DFT results

Calculations on Ga2Au2Te3Se [C2] (-3.6% (001) biaxial strain) with hybrid DFT (HSE06) yield a theoretical direct band gap of 0.329 eV.
Calculations on KTlRb2H4 [Cmmm] (lattice fixed to that of CsRb2KH4) with DFT-LDA yield a theoretical direct band gap of 1.834 eV.
With hybrid DFT (HSE06), we obtain for ZnPb4S5 [I4] a theoretical direct band gap of 1.815 eV.
With DFT-LDA, we obtain for KCsTe [F-43m] a theoretical direct band gap of 1.951 eV.
With r2SCAN+rVV10, we obtain for ordered Sn0.1875Si0.3125Ge0.5 [R3m] (remark: doubtful: the gap is so narrow that the bands may be crossed or inverted) a theoretical direct band gap of 0.043 eV.
Calculations on Cd4SiGeO8 [F-43m] with DFT (r2SCAN) yield a theoretical direct band gap of 1.538 eV.
Calculations on ordered Sc0.75Al0.25N [Pm-3m] (-0.75% [001] uniaxial strain) with B3LYP yield a theoretical direct band gap of 1.875 eV.
Calculations on LiCs2OCl [P4/mmm] with HSE12s yield a theoretical direct band gap of 3.580 eV.